DFT results

| Crystal | System | Functional | Remark | Core-level Ru 3d5/2 binding energy (from the Fermi level, calibrated to one measured line) [eV] | Core-level Ru 3d5/2 binding-energy shift (relative to the substrate's own line) [eV] |
|---|---|---|---|---|---|
| O-precovered Ru(0001) (0.25 ML, hcp sites, 2×2) | surface Ru atom (bonded to 9 Ru, and to C of the adsorbate; 1.2 Å below the adsorbate-free surface's top heavy atom) beside intact adsorbed CF3, coverage = 0.99/nm2 | RPBE ΔSCF on r2SCAN+rVV10 geometries | its lab check passed, but had no case like this | 279.61 | -0.39 |